First-principles data

Formula  System  Method  Remark  Thermodynamically stable charge state for EF at the GaN valence band maximum [e]  Stable charge state at the CBM of GaN [e]
N-vacancy–2H complex near the interface of a Si3N4 overlayer on the polar GaN faces  1.4 Å deep in GaN, interface 1, Ga-face (0001) GaN/Si3N4  TASK  one site in one model; shallow levels aren't counted; the passivant doesn't stay bonded at the defect; its depth differs with its charge  3  -1
interstitial H near the interface of SiO2 on GaN(1-100)  4.6 Å into the amorphous SiO2 from interface 1, bonded to 1 O at charge +1, bonded to 1 Si at charge -1  TASK  one site in one model; shallow levels aren't counted; its depth differs with its charge  1  -1
vacant Al site close to the coherent, pseudomorphic Al0.25Ga0.75N/GaN(0001) interface  interface 2: N-polar GaN(000-1) in contact with Al0.25Ga0.75N, site 1.0 Å into Al0.25Ga0.75N with 4 N neighbours  DFT-HSE06  one site in one model; shallow levels aren't counted; the defect moves or rebonds away from this site  4  -3
a Ga dangling bond (backed by three N) with added SH near the interface of Al2SiO5 on GaN(0001)  0.8 Å into the GaN from interface 1, the Ga face, (0001), of GaN against Al2SiO5  DFT-r2SCAN  one site in one model; shallow levels aren't counted; a lower structure may be missing; the passivant also bonds to other atoms; a nearby site is lower; a lower state of another sort isn't counted; includes a wider rearrangement of the stack; its depth differs with its charge  2  0.00